Compound & Space group & System & Functional & Remark & Result \\
\hline
(11-20)-oriented Fe₂CoNi₃ surface & P-3m1, No. 164 & 4.9 Å film & DFT (r2SCAN) & - & work function 4.32 eV \\
ordered PtNiGe₀.₅Si₀.₅ & P4mm, No. 99 & point defect V_{Si}×, 24-atom cell, from the pure elements & DFT-PBEsol & - & formation energy 3.21 eV \\
RuIr₃O₈ & Immm, No. 71 & point defect V_{O}× (site 1 of 3), 24-atom cell & DFT (r2SCAN) & - & density of states within about 0.4 eV of the Fermi level 0.476 states/eV per atom \\
ordered Sn₀.₃₇₅Ge₀.₃₇₅Si₀.₂₅ & Pm, No. 6 & point defect In_{Sn} (next to 3 Ge and 1 Sn), 1 in 12 & DFT-PBEsol & - & substitution energy 0.33 eV \\
(100)-oriented Ru₄NiSi₅ surface & C2/m, No. 12 & 11.7 Å film & TM & - & work function 4.87 eV \\
Y4AlS3 & Cmmm & neutral Y interstitial, 32-atom cell, from the pure elements & optB86b-vdW & doubtful: it includes the strain energy of another functional's geometry & formation energy 3.87 eV \\
Mg₃Nb₆O₁₁ & P-3m1, No. 164 & point defect Zr_{Nb}, 1 in 12 & r2SCAN+D3(BJ) & - & substitution energy -0.66 eV \\
(10-10)-oriented Ca₃Pd₂Ga₃Ge surface & P-62m, No. 189 & 6.3 Å film & HSE12 & doubtful: it includes the strain energy of another functional's geometry & surface energy 0.91 J/m² \\
(100)-oriented WRhPtNi surface & I-4m2, No. 119 & 9.5 Å film & vdW-DF & - & theoretical band gap 0.00 eV \\
(100)-oriented Sr₂AlBiO₆ surface & I4/m, No. 87 & 5.6 Å film & DFT (r2SCAN) & - & ionization energy 5.28 eV \\
PtAg8 & I4/mmm & - & hybrid DFT (HSE06) & - & density of states within about 0.4 eV of the Fermi level 0.218 states/eV per atom \\
Ba₂SiTe₄ & P2₁/m, No. 11 & - & GAM & - & formation energy -0.89 eV per atom \\
TaNi6In & P4/mmm & neutral Ni vacancy (next to 8 Ni and 4 Ta), 32-atom cell & hybrid DFT (HSE06) & doubtful: the average over energy may be far from the value at the Fermi level itself, and can even change the other way & density of states within about 0.4 eV of the Fermi level 0.189 states/eV per atom \\
NiAg₂CuO₄ & P2/m, No. 10 & point defect Cuᵢ×, 32-atom cell & WC & - & density of states within about 0.4 eV of the Fermi level 0.579 states/eV per atom; spin polarisation near the Fermi level 8.99 %; net spin moment of the cell 1.627 μB; largest spin moment on one atom 0.254 μB \\
(100)-oriented BaAuIn₂Ge surface & I4mm, No. 107 & 9.3 Å film & DFT (LDA) & - & density of states within about 0.2 eV of the Fermi level 0.658 states/eV per atom \\
K₃Au₃As₂ & R-3m, No. 166 & point defect Mg_{Au}, 1 in 12 & DFT-PBEsol & - & substitution energy 0.13 eV \\
(11-20)-oriented SrMg₂Pt surface & R3m, No. 160 & 13.8 Å film & optB88-vdW & - & work function 3.20 eV \\
YRh₂Bi₂ & Pmmn, No. 59 & point defect V_{Bi}× (10-fold site), 30-atom cell & DFT-PBEsol & - & density of states within about 0.4 eV of the Fermi level 0.583 states/eV per atom \\
Co₆Ga₅Ge & Cmmm, No. 65 & point defect V_{Co}× (next to 6 Co, 7 Ga and 1 Ge), 36-atom cell & DFT (r2SCAN) & - & density of states within about 0.4 eV of the Fermi level 0.449 states/eV per atom; spin polarisation near the Fermi level 17.97 %; net spin moment of the cell 7.893 μB; largest spin moment on one atom 0.835 μB \\
(100)-oriented Co₄Ni₅ surface & I4/mmm, No. 139 & 14.7 Å film & DFT-PBEsol & - & work function 4.68 eV \\
(010)-oriented InBNP surface & Cm, No. 8 & 4.5 Å film & DFT-PBEsol & - & electron affinity 4.45 eV \\
(100)-oriented Pd₃Au₃Cu₂ surface & Immm, No. 71 & 5.9 Å film & vdW-DF3-opt2 & - & density of states within about 0.2 eV of the Fermi level 0.636 states/eV per atom \\
Hf₅Ge₃ & P6₃/mcm, No. 193 & point defect Au_{Hf} (15-fold site), 1 in 20 & r2SCAN+SOC & doubtful: it includes the strain energy of another functional's geometry & substitution energy 1.54 eV \\
C15 TaV₂ & - & point defect Bi_{Ta}, 25% Bi & LAK & - & density of states within about 0.4 eV of the Fermi level 1.000 states/eV per atom \\